Computed values

4H-SiC, (Va(Si)–C(Si)) defect complex, 4H polytype, charge -1, Cs symmetry, atom: the defect's C, with 4 C as neighbours
functional: r2SCAN
remark: the ground state's spin is unsure
Einstein frequency along the stiffest axis (all other atoms fixed): 763 1/cm
second-highest vibrational wavenumber from the single-atom partial Hessian (all other atoms frozen): 679 1/cm
Einstein wavenumber along the softest principal axis (all other atoms fixed): 616 1/cm

alpha-quartz SiO2 [P3221], interstitial C, charge -2, C1 symmetry, atom: the defect's C, with 1 O and 2 Si as neighbours
functional: RPBE at r²SCAN's lattice
Einstein frequency along the stiffest axis (all other atoms fixed): 992 1/cm